| crystal | space group | system | method | remark | surface energy [J/m²] | measured |
|---|---|---|---|---|---|---|
| BaCdBi2 | I4/mmm, #139 | (118) surface plane | r²SCAN+rVV10 | - | 0.61 | - |
| Mn3Fe | Immm, #71 | (114) surface plane | r²SCAN+rVV10 | - | 2.51 | - |
| Fe3InSi2 | P6/mmm, #191 | (21-31) surface plane | DFT-r2SCAN | - | 1.60 | - |
| GaAl2P3 | Cc, #9 | (010) surface plane | DFT-r2SCAN | - | 0.96 | - |
| ZrNbGa | P6_3/mmc, #194 | (10-12) surface plane | DFT-r2SCAN | - | 2.09 | - |
| body-centered tetragonal tin | I4/mmm, #139 | (112) surface plane | DFT-r2SCAN | perhaps lowered by a distortion | 0.21 | Sn (I41/amd): mean surface energy = 0.673 J/m² (at melting point, in vacuum, zero creep) |
| coloradoite (mercuric telluride) | - | (211) surface plane | r²SCAN+rVV10 | - | 0.30 | - |
| Tl3S2 | P2_1, #4 | (100) surface plane | r²SCAN+rVV10 | - | 0.32 | - |
| Ho2Mo2C3 | C2/m | (31-1) surface | DFT-r2SCAN | - | 1.67 | - |
| ordered HgSe0.8S0.2 | P3m1, #156 | (11-21) surface plane | r²SCAN+rVV10 | - | 0.30 | - |
| B2 FeCo | Pm-3m, #221 | (110) surface plane | DFT-r2SCAN | - | 2.67 | - |
| Mn3In2Cl8 | C2/m | (31-1) surface | DFT-r2SCAN | - | 0.14 | - |